According to N12, rhombohedral ordered Ga₀.₅Al₀.₅P (space group #160) (remark: without LO-TO splitting) has a maximum zone-center phonon frequency (no LO-TO splitting) of 450 cm-1.

According to rVV10, orthorhombic ordered PbSnS₁.₅Te₀.₅ (space group #38) (remark: without LO-TO splitting) has a maximum zone-center phonon frequency (no LO-TO splitting) of 241 cm-1.

According to r²SCAN, rhombohedral Mg1 Sn1 Te2 (space group #166) (remark: without LO-TO splitting) has a maximum zone-center phonon frequency (no LO-TO splitting) of 249 cm-1.

According to PET-OMat-S (machine-learned potential), rhombohedral Co2 Y1 Zn1 (space group #160) (remark: without LO-TO splitting) has a maximum zone-center phonon frequency (no LO-TO splitting) of 234 cm-1.

According to r²SCAN, monoclinic ordered Cs₁.₅Rb₀.₅CuP (space group #6) (-1.2% (100) biaxial strain) (remark: without LO-TO splitting) has a maximum zone-center phonon frequency (no LO-TO splitting) of 340 cm-1.

According to PBEsol, hexagonal C2 S1 Sc4 Zn1 (space group #187) (remark: without LO-TO splitting) has a maximum zone-center phonon frequency (no LO-TO splitting) of 538 cm-1.

At the EAM (force field) level, AgAl7 (space group P-1) (remark: without LO-TO splitting) shows a maximum zone-center phonon frequency (no LO-TO splitting) of 295 cm-1.

According to PBEsol, trigonal Al1 Lu1 O6 W1 (space group #149) (using the LaAlWO₆ cell parameters) (remark: without LO-TO splitting) has a maximum zone-center phonon frequency (no LO-TO splitting) of 753 cm-1.

According to PBEsol, rhombohedral B1 In3 P1 Sb3 (space group #160) (remark: without LO-TO splitting) has a maximum zone-center phonon frequency (no LO-TO splitting) of 529 cm-1.

According to PBEsol, trigonal Au3 Mg2 Sb1 (space group #164) (remark: without LO-TO splitting) has a maximum zone-center phonon frequency (no LO-TO splitting) of 250 cm-1.

According to LDA, tetragonal Cr2 Sn1 (space group #139) (remark: without LO-TO splitting) has a maximum zone-center phonon frequency (no LO-TO splitting) of 341 cm-1.

According to HSE06, CrSi2-type tantalum digermanide (at 10 GPa) (remark: without LO-TO splitting) has a maximum zone-center phonon frequency (no LO-TO splitting) of 278 cm-1.

According to HSE06, C15 YbCo₂ (remark: without LO-TO splitting) has a maximum zone-center phonon frequency (no LO-TO splitting) of 214 cm-1.

At the LDA level, trigonal Ca1 Ge1 O6 Se1 (space group #149) (remark: without LO-TO splitting) shows a maximum zone-center phonon frequency (no LO-TO splitting) of 729 cm-1.

According to rVV10, orthorhombic Cr1 Ir1 Se1 (space group #63) (using the CrIrTe cell parameters) (remark: without LO-TO splitting) has a maximum zone-center phonon frequency (no LO-TO splitting) of 311 cm-1.

At the r2SCAN+D3(BJ) level, TaMoSSe3 (space group P3m1) (remark: without LO-TO splitting) shows a maximum zone-center phonon frequency (no LO-TO splitting) of 424 cm-1.